Computed values

BiMgAtO$_{6}$ (P312, trigonal) by r²SCAN+SOC → VB spin splitting 8 meV, spin-splitting energy ΔE (CB) 230 meV
C$_{3}$H$_{10}$CdCl$_{3}$N (Pnma, orthorhombic) by r²SCAN+rVV10 → N–H nearest-neighbor distance 1.04 Å, H–C nearest-neighbor distance 1.09 Å, H–Cl nearest-neighbor distance 2.16 Å, Cd–Cl nearest-neighbor distance 2.61 Å
CuAl$_{2}$S$_{4}$ (I$\bar{4}$2m, tetragonal) by r²SCAN → magnetization 0.082 T, spin polarization P at the Fermi energy -89 %
Ca$_{2}$PtAl$_{3}$ (P6$_{3}$/mmc, hexagonal) by r²SCAN → Pt–Al nearest-neighbor distance 2.69 Å, Ca–Al nearest-neighbor distance 3.15 Å
MgIr$_{2}$Al$_{2}$ (P4/mbm, tetragonal) by r²SCAN → average volume per atom 15.1 A^3/atom
HfCu$_{2}$Zn$_{2}$ (Pmmn, orthorhombic) by r²SCAN → plasma energy ħω_p 4.91 eV, rms electron group velocity at E$_{F}$ 5.75 ×10⁵ m/s, ρ$_{0}$ × λ 12.5 ×10⁻¹⁶ Ω m², minimum plasma energy ħω_p 3.37 eV, largest intraband plasma frequency 6.13 eV, resistivity × MFP along the best axis 8.41 ×10⁻¹⁶ Ω m²
Sc$_{3}$Cu$_{3}$Sb$_{4}$ (I$\bar{4}$3d, cubic) by r²SCAN → average Bader charge of Sc 1.59 e, average Bader charge of Cu -0.57 e, average Bader charge of Sb -0.77 e
LiAg$_{5}$Cl$_{8}$ (I$\bar{4}$, tetragonal) by r²SCAN → volume-normalised absorption cross-section of a small spherical particle in water over 400–700 nm 5.5 μm²/μm³, volume-normalised absorption cross-section of a small spherical particle in water over 700–1350 nm 21 μm²/μm³
Hf$_{2}$TiAgN (P4/mmm, tetragonal) by r²SCAN → Ti–N nearest-neighbor distance 2.05 Å, Hf–N nearest-neighbor distance 2.21 Å, Hf–Ag nearest-neighbor distance 3.02 Å
Ti2Pt2SnGe (Pm) by r²SCAN → Ti 3d PDOS per atom integrated over occupied states 2.8, normalized first moment of the occupied Ti 3d projected density of states about the VBM -1.81 eV, Pt 5d PDOS per atom integrated over occupied states 8.9, normalized first moment of the occupied Pt 5d projected density of states about the VBM -4.12 eV, Sn 5s PDOS per atom integrated over occupied states 1.4, normalized first moment of the occupied Sn 5s projected density of states about the VBM -7.77 eV
Hf$_{4}$GeAs$_{3}$ (P$\bar{3}$m1, trigonal) by r²SCAN → average volume per atom 19.9 A^3/atom
ordered Hg$_{0.5}$Cd$_{0.5}$Se (R3m, rhombohedral) by r²SCAN+rVV10 → real part of the dielectric constant at a wavelength of 633 nm 8.1, optical dielectric constant (imaginary part, 633 nm) 3.6
Rb3Pm2SmO6 (C2/m) by r²SCAN → energy offset between the first and second valence bands 0.00 eV
Sr2MgGe2O7 (P-421m) by GW (G0W0 from r²SCAN) → calculated bandgap energy 6.67 eV
DyPdGa2 (Cmcm) by r²SCAN → plasma energy ħω_p 4.45 eV, rms electron group velocity at E$_{F}$ 6.08 ×10⁵ m/s, ρ$_{0}$ × λ 15.8 ×10⁻¹⁶ Ω m², minimum plasma energy ħω_p 4.38 eV, largest intraband plasma frequency 4.56 eV, resistivity × MFP along the best axis 14.1 ×10⁻¹⁶ Ω m²
Ba$_{4}$Ce$_{3}$O$_{10}$ (I4/mmm, tetragonal) by r²SCAN → crystallographic density D$_{x}$ 6.09 g/cm3
Mg$_{14}$VZn (P$\bar{6}$m2, hexagonal) by r²SCAN → calculated bandgap energy 0.00 eV
rhombohedral Sr2ZnNbO6 (R-3) by HSE → calculated bandgap energy 0.00 eV
Sr$_{3}$Pt$_{4}$Al$_{4}$ (I$\bar{4}$3m, cubic) by r²SCAN → reflectance trough wavelength 440 nm, reflectivity at the dip wavelength 42 %
FeSn(BO3)2 (P-1) by r²SCAN+U → unsigned quadrupole coupling constant (QCC) of B 2.73 MHz, maximum boron nuclear quadrupole resonance (NQR) frequency 1.36 MHz
Ti$_{2}$WSi$_{2}$ (P4/mbm, tetragonal) by r²SCAN → average Bader charge of Ti 1.33 e, average Bader charge of W -0.31 e, average Bader charge of Si -1.18 e
Cr$_{4}$GeSe$_{8}$ (R$\bar{3}$m, rhombohedral) by HSE → calculated bandgap energy 0.00 eV
Co$_{2}$ZrSi (Cmcm, orthorhombic) by r²SCAN → average volume per atom 13.8 A^3/atom
FrBH$_{4}$ (F$\bar{4}$3m, cubic) by r²SCAN → average electron effective mass 0.64 m₀
CsBaHg$_{4}$ (P6/mmm, hexagonal) by r²SCAN → Cs 5p PDOS per atom integrated over occupied states 6.0, Cs 5p-band center vs. E$_{F}$ (occupied states) -10.18 eV, Ba 5p PDOS per atom integrated over occupied states 6.0, Ba 5p-band center vs. E$_{F}$ (occupied states) -14.41 eV, Hg 5d PDOS per atom integrated over occupied states 10, Hg 5d-band center vs. E$_{F}$ (occupied states) -7.59 eV
Ba$_{2}$Sb$_{2}$O$_{5}$ (P2$_{1}$/c, monoclinic) by r²SCAN → K/μ 1.81, longitudinal sound velocity 3.74 km s⁻¹, transverse sound velocity 2.11 km s⁻¹, mean sound speed 2.35 km s⁻¹, Debye temperature (Θ$_{D}$) 267 K, κ$_{L}$,min 0.64 W/(m·K)
orthorhombic CsCeAgS3 (Cmcm) by r²SCAN+rVV10 → ⟨V$_{Bader}$⟩(Cs) 36.4 Å³, ⟨V$_{Bader}$⟩(Ag) 19.6 Å³, ⟨V$_{Bader}$⟩(Ce) 18.4 Å³, ⟨V$_{Bader}$⟩(S) 30.1 Å³
Na5CuO2(CO3) (Pmm2) by r²SCAN → average volume per atom 14.8 A^3/atom
Ti$_{4}$ZnN$_{2}$ (Cmcm, orthorhombic) by r²SCAN → Fermi-level DOS projected onto Ti 3d orbitals (per eV per Ti atom) 0.53, Fermi-level DOS projected onto Zn 3d orbitals (per eV per Zn atom) 0.020, Fermi-level DOS projected onto N 2p orbitals (per eV per N atom) 0.031
ZnNiGaO$_{4}$ (C2/c, monoclinic) by r²SCAN+U shifted to the HSE06 gap → refractive index at 589 nm nearly normal to the bc plane 2.56, n (E ∥ b, λ = 589 nm) 2.59, RI at 589 nm (7° from the c axis) 2.75
ScCo3Si7 (R-3c) by r²SCAN → average interband ε₂ between 800 and 2500 nm 19
C$_{13}$H$_{15}$FO$_{2}$ (P$\bar{1}$, triclinic) by r²SCAN+rVV10 → electron effective mass at 6° from the b axis 7.0 m₀, effective electron mass at 17° to the a* axis 14 m₀, electron mass 21° off the [10$\bar{1}$] direction 21 m₀